| Crystal | System | Theory | Remark | Stable charge with the Fermi level at the VBM of amorphous HfO2 [e] | Stable charge with the Fermi level at the CBM of amorphous HfO2 [e] |
|---|---|---|---|---|---|
| a regular Si atom (as a self-trapping site) near the interface of amorphous HfO2 on amorphous SiO2 | 2.2 Å into the amorphous SiO2 from interface 1, at a site bonded to 4 O | HISS | one site in one model; shallow levels aren't counted; a charge that is stable in HSE06 wasn't tried in r2SCAN | 0.00 | -2 |